Simulation summary

Ba4AgP (space group P2/m) was studied in DFT-r2SCAN, where its near-Fermi-level density of states (DOS, window half-width ≈ 0.2 eV) equals 0.807 states/eV per atom.
Within DFT-r2SCAN, Ba2IrRhSb2F2 (space group P-4m2) is found to have a near-Fermi-level density of states (DOS, window half-width ≈ 0.2 eV) of 0.514 states/eV per atom.
Within AM05, LaPtAl (space group C2/m) is found to have a near-Fermi-level density of states (DOS, window half-width ≈ 0.2 eV) of 0.596 states/eV per atom.
Within optB88-vdW, TaZnGa2 (space group P4/mmm) (on the lattice of TaZnAl2) is found to have a near-Fermi-level density of states (DOS, window half-width ≈ 0.2 eV) of 0.502 states/eV per atom.
rutile-type TaO2 (-3.6% equibiaxial strain in (110), other strain components zero) was studied in r2SCAN-L, where its near-Fermi-level density of states (DOS, window half-width ≈ 0.2 eV) equals 0.327 states/eV per atom, its strain-induced change in total energy equals 76.67 meV atom⁻¹ and its ⟨σ∥⟩ (tension positive) equals -30.90 GPa.
Within v2-sregTM, Ag5Al4 (space group P-1) (-1.5% uniaxial strain along [001]) is found to have a near-Fermi-level density of states (DOS, window half-width ≈ 0.2 eV) of 0.206 states/eV per atom.
Within DFT-r2SCAN, SrZn4Sb4 (space group I4/m) is found to have a near-Fermi-level density of states (DOS, window half-width ≈ 0.2 eV) of 0.375 states/eV per atom.
HfPd4Al3 (space group R-3m) ((0001)-plane biaxial strain: -3%) was studied in MS-B86bl, where its near-Fermi-level density of states (DOS, window half-width ≈ 0.2 eV) equals 0.523 states/eV per atom.
Within DFT-r2SCAN, CGeSi3 (space group C2/m) is found to have a near-Fermi-level density of states (DOS, window half-width ≈ 0.2 eV) of 0.076 states/eV per atom.
delta-WC (+2.4% axial strain in the [1-100] direction) was studied in MN15-L, where its near-Fermi-level density of states (DOS, window half-width ≈ 0.2 eV) equals 0.134 states/eV per atom.
PtBi2SnO6 (space group R3) (on the lattice of PtIn2SnO6) was studied in DFT-PBEsol, where its near-Fermi-level density of states (DOS, window half-width ≈ 0.2 eV) equals 0.348 states/eV per atom.
Within optB86b-vdW, V6CrMn (space group Cmmm) (5 GPa) is found to have a near-Fermi-level density of states (DOS, window half-width ≈ 0.2 eV) of 1.205 states/eV per atom.
Within DFT-PBEsol, In2GaPBi2 (space group I-4m2) (applied [001]–[110] shear of +3.6%) is found to have a near-Fermi-level density of states (DOS, window half-width ≈ 0.2 eV) of 0.093 states/eV per atom, a strain-induced change in total energy of 3.032 meV atom⁻¹ and a shearing stress of 0.862 GPa.
Nb2WMo6 (space group C2/m) was studied in DFT-PBEsol, where its near-Fermi-level density of states (DOS, window half-width ≈ 0.2 eV) equals 0.523 states/eV per atom.
Hf2VPt (space group P4/mmm) was studied in DFT-r2SCAN, where its near-Fermi-level density of states (DOS, window half-width ≈ 0.2 eV) equals 1.006 states/eV per atom, its average Fermi velocity equals 3.688 10⁵ m/s, its Poisson's ratio from the Hill-averaged bulk and shear moduli equals 0.345, its vL (polycrystal) equals 4.147 km s⁻¹, its polycrystalline transverse sound velocity equals 2.019 km s⁻¹ and its Debye temperature derived from elastic moduli equals 259.3 K.
Ti2InN MAX phase ((0001)-plane biaxial strain: +3%) was studied in MS-PBEl, where its near-Fermi-level density of states (DOS, window half-width ≈ 0.2 eV) equals 0.594 states/eV per atom, its strain-induced change in total energy equals 17.14 meV atom⁻¹ and its ⟨σ∥⟩ (tension positive) equals 6.204 GPa.
Mo2CoB2 (space group Immm) was studied in LAK, where its near-Fermi-level density of states (DOS, window half-width ≈ 0.2 eV) equals 0.524 states/eV per atom.
Within PBEsol+U, PrNiSi (space group P4/nmm) (remark: doubtful: the run may have ended in a false, metastable or unconverged electronic or spin state) is found to have a near-Fermi-level density of states (DOS, window half-width ≈ 0.2 eV) of 1.211 states/eV per atom, a spin polarization ratio near the Fermi energy of 57.94 % and a highest spin magnetic moment among all atomic sites of 2.370 μ_B.
CrTi2HfN4 (space group Cmmm) (+1% uniaxial deformation along [010], cell otherwise fixed) was studied in DFT-PBEsol, where its near-Fermi-level density of states (DOS, window half-width ≈ 0.2 eV) equals 0.414 states/eV per atom, its spin polarization ratio near the Fermi energy equals -13.81 %, its highest spin magnetic moment among all atomic sites equals 1.498 μ_B, its strain-induced change in total energy equals 1.710 meV atom⁻¹ and its axial stress under uniaxial loading (tensile positive) equals 5.749 GPa.
Within DFT-HSE06, CaCu (space group Pm-3m) (at the lattice parameters of CaZn) is found to have a near-Fermi-level density of states (DOS, window half-width ≈ 0.2 eV) of 0.713 states/eV per atom, an average Fermi velocity of 6.651 10⁵ m/s, an isotropic shear modulus μ (Hill approximation) of 14.64 GPa, an isotropic Young's modulus in the Voigt–Reuss–Hill (VRH) scheme of 36.64 GPa, a c11 of 47.82 GPa and a c12 of 12.95 GPa.
Ir3Co (space group I4/mmm) was studied in WC, where its near-Fermi-level density of states (DOS, window half-width ≈ 0.2 eV) equals 1.210 states/eV per atom, its average Fermi velocity equals 4.266 10⁵ m/s, its spin polarization ratio near the Fermi energy equals 2.26 % and its highest spin magnetic moment among all atomic sites equals 0.914 μ_B.
Co3CuAl3 (space group R3m) (-1.5% axial strain in the [0001] direction) was studied in DFT-PBEsol (remark: doubtful), where its near-Fermi-level density of states (DOS, window half-width ≈ 0.2 eV) equals 0.721 states/eV per atom, its spin polarization ratio near the Fermi energy equals -35.02 %, its highest spin magnetic moment among all atomic sites equals 1.692 μ_B, its strain-induced change in total energy equals 2.323 meV atom⁻¹ and its axial stress under uniaxial loading (tensile positive) equals -4.151 GPa.
Ir5Al (space group P4/mmm) (at the lattice parameters of Au5Al) was studied in DFT (LDA), where its near-Fermi-level density of states (DOS, window half-width ≈ 0.2 eV) equals 1.404 states/eV per atom.
Within SCAN+rVV10, InAl3N3As (space group P3m1) is found to have a near-Fermi-level density of states (DOS, window half-width ≈ 0.2 eV) of 0.114 states/eV per atom.